Formula & Symmetry & System & Method & Remark & Maximum zone-center phonon frequency (no LO-TO splitting) [1/cm] & measured \\
\hline
MgCd$_{2}$ZnS$_{4}$ & No. 111 & - & DFT-r2SCAN & without LO-TO splitting & 343 & - \\
Co2NiCu3 & P3m1 & - & MACE-MPA-0 (machine-learned potential) & without LO-TO splitting & 252 & - \\
C$_{26}$H$_{17}$F$_{2}$NO$_{4}$ & No. 2 & pressurized to 2 GPa & r2SCAN+D3(BJ) & without LO-TO splitting & 3274 & - \\
NbCu$_{2}$Al$_{6}$ & No. 69 & - & MACE-MPA-0 (machine-learned potential) & without LO-TO splitting & 351 & - \\
AuCuBrI & No. 156 & - & PET-OMat-S (machine-learned potential) & without LO-TO splitting & 169 & - \\
Ta$_{2}$VPd$_{9}$ & No. 123 & - & SevenNet-l3i5 (machine-learned potential) & without LO-TO splitting & 203 & - \\
Ge$_{7}$Si$_{2}$C$_{3}$ & No. 8 & - & MACE-MPA-0 (machine-learned potential) & without LO-TO splitting & 543 & - \\
Ca2TaIr4Si3 & P-4m2 & - & DFT-PBEsol & without LO-TO splitting & 429 & - \\
LaMnAl & No. 74 & - & MACE-MPA-0 (machine-learned potential) & without LO-TO splitting & 199 & - \\
CdTiCl$_{6}$ & No. 148 & - & DFT-PBEsol & without LO-TO splitting & 334 & - \\
Sc$_{6}$CSb & No. 148 & - & MACE-MPA-0 (machine-learned potential) & doubtful; without LO-TO splitting & 433 & - \\
Be2Hf & P6/mmm & - & DFT-r2SCAN & without LO-TO splitting & 633 & - \\
ScFeO3 & R-3c & - & MACE-MPA-0 (machine-learned potential) & without LO-TO splitting & 564 & - \\
Ga$_{4}$AlSb$_{5}$ & No. 8 & - & PET-MAD-S 1.6 (machine-learned potential) & without LO-TO splitting & 320 & - \\
Cd2SbCl & R3m & - & DFT-PBEsol & without LO-TO splitting & 180 & - \\
Si & No. 12 & - & GFN1-xTB (tight binding) & without LO-TO splitting & 464 & Si (diamond, Fd-3m): highest zone-centre phonon 15.56 THz (Raman spectroscopy) \\
C$_{16}$H$_{22}$O$_{8}$ & No. 2 & - & HSE06+D3(BJ) & doubtful: the cell isn't fully relaxed; without LO-TO splitting & 3195 & - \\
PdCo$_{4}$Ag & No. 216 & - & SevenNet-l3i5 (machine-learned potential) & without LO-TO splitting & 355 & - \\
Ta$_{3}$Pd & No. 223 & - & DFT-PBEsol & without LO-TO splitting & 243 & - \\
MgLi8 & I4/mmm & - & PET-OMAD-S (machine-learned potential) & doubtful: it relaxed to a cell whose proportions differ from the given one's by over 8%; without LO-TO splitting & 309 & - \\
Mg$_{2}$AuAlTe$_{4}$ & No. 121 & - & DFT-r2SCAN & without LO-TO splitting & 307 & - \\
HfPdBi & No. 189 & - & PET-OMat-S (machine-learned potential) & without LO-TO splitting & 169 & - \\
Sr$_{4}$Al$_{5}$Si & No. 38 & - & SevenNet-0 (machine-learned potential) & without LO-TO splitting & 314 & - \\
CoNiSn$_{2}$ & No. 11 & - & PET-OMat-S (machine-learned potential) & without LO-TO splitting & 227 & - \\